DFT results

According to optB88-vdW, Co₄AgPd [P4/mmm, #123] has a computed Eg of 0.00 eV.

At the HSE06 level, Cs₄Cu₂PBi [Amm2, #38] shows a computed Eg of 1.55 eV.